First-principles data

compound	case	method	remark	smallest unit cell dimension [Å]	length of the second-longest cell vector [Å]	largest unit cell length [Å]	V/f.u. [Å³]	largest displacement magnitude u<sub>max</sub> from ideal positions [Å]
α-PbO2-type TiO2 with 1 Y for Ti and 1 V for Ti in 8 formula units	lowest arrangement found, stress-free, space group P1	r²SCAN+rVV10	not checked against measurements; the α-PbO2-type cell is partly reconstructed; the α-PbO2-type cell's phonons weren't tested	4.648	4.915	5.542	31.65	0.41
anatase TiO2 with 1 Al for Ti and 1 Cl for O in 8 formula units	lowest arrangement found, stress-free, space group P1	r²SCAN+rVV10	not checked against measurements	3.742	3.907	9.462	34.58	0.62
Si-doped anatase TiO<sub>2</sub> (4 Si replacing Ti per 8 f.u.)	one special quasirandom structure, stress-free, space group P2221	r²SCAN+rVV10	not checked against measurements	3.625	3.625	9.054	29.74	0.21
Ga/P co-substituted anatase TiO<sub>2</sub> with 1 Ga and 1 P on the Ti sublattice per 8 f.u.	relaxed to zero stress, lowest-energy configuration sampled, SG P1	r²SCAN+rVV10	not checked against measurements	3.661	3.793	9.992	34.68	0.69